Task: estimate the r²SCAN+rVV10 result for rocksalt-structured Al0.67Sc0.33N with substitutional Ga at a cation fraction of 25% (σ = 0, single SQS configuration, Al20Sc16Ga12N48).
Answer: average Bader charge of Al 2.52 e, average Bader charge of Sc 1.90 e, average Bader charge of Ga 1.71 e and average Bader charge of N -2.11 e